First-principles data

Calculations on the tetragonal Nb5 Sb4(110) surface in I4/m with DFT-r2SCAN (remark: on (110), next to Nb) yield an activation barrier E_a for H2(ads) dissociation calculated with the r2SCAN functional of 0.81 eV, a ΔE‡_diss from H2(g) (r²SCAN) of 0.47 eV, an E_ads(dissociated H2, adjacent fragments, r2SCAN) of 0.28 eV and an E_TS(H2 dissociation, r²SCAN) of 0.47 eV.

With r²SCAN+U, we obtain for triclinic Cr1 Mg3 O36 V16 in P1 (remark: the magnetic order is undecided) a highest magnetic moment on any atom of 3.01 μB, a μ_0M of 0.00 T and an energy of the lowest non-ferromagnetic order relative to the ferromagnetic state of 0.0 meV per magnetic atom.

With DFT-r2SCAN, we obtain for Ca27(SO)(O2)26 in I4mm an enthalpy of formation of -2.06 eV per atom.

Calculations on a neutral missing Te atom (V_Te) in monoclinic Ag2 Cd1 Se3 Si1 Te1 in Cm (Te-rich) with r²SCAN+rVV10 yield a formation energy E_f of 1.79 eV.

With DFT-r2SCAN, we obtain for a neutral missing O atom (V_O) in hexagonal Cu3 O19 Ta7 in P63/m a total magnetic moment difference (cell with one vacancy minus perfect cell) of 0.00 μB.

Calculations on cubic Co1 Ge8 Ni3 in Pm-3m with DFT-r2SCAN yield a total magnetic moment per atom of 0.00 Bohr magnetons per atom.

Calculations on a dilute solid solution of gold in tetragonal B2 Nb3 in P4/mbm with DFT-r2SCAN yield an enthalpy of solution of Au of 1.33 eV, a solution energy of Au referenced to its chemical potential at saturation of 1.57 eV and an Au solute misfit volume ΔV of -0.3 Å³.

Calculations on rhombohedral Na2 O6 Te1 Zr1 in R-3 with DFT-HSE06 yield a calculated min. direct gap of 4.73 eV and a calculated SOC-corrected band gap of 4.62 eV.

With DFT-r2SCAN, we obtain for tetragonal C1 Cu2 N2 in I4/mmm a total magnetic moment per atom of 0.00 Bohr magnetons per atom.

With r²SCAN+rVV10, we obtain for monoclinic Cd1 Cu2 S2 Se2 Sn1 in C2 a bulk modulus K of 69 GPa.

With DFT-r2SCAN, we obtain for the (311) surface of Ta3Ru5B2 in P4/mbm a work function of 4.51 eV.

With DFT-r2SCAN, we obtain for the hexagonal As1 Sc4 Te3(10-10) surface in P63/mmc (remark: on (10−10), with the saddle 0.05 eV below the gas) a ΔE‡_diss from NH3(g) (r²SCAN) of 0.00 eV.